DFT results

Compound & Space group & Case & Method & Result \\
\hline
InNbC2 & P63mc & -3% biaxial strain in the (0001) plane & HSE06@PBE & computed electronic band gap 1.17 eV \\
tetragonal GaN$_2$Sc & P4/mmm & - & DFT-PBE & incompressibility 189 GPa \\
hcp cadmium & P6$_3$/mmc & ε$_{biax}$ = -2% in the (0001) plane & DFT-PBE & average DOS within approximately ±0.2 eV of the Fermi level 0.244 states/eV per atom; average Fermi velocity 12.93 10⁵ m/s; mean in-plane stress (negative in compression) -2.967 GPa \\
orthorhombic GeSiTi & F222 & uniaxial [001] strain of +3% & DFT-r2SCAN & average DOS within approximately ±0.2 eV of the Fermi level 0.377 states/eV per atom \\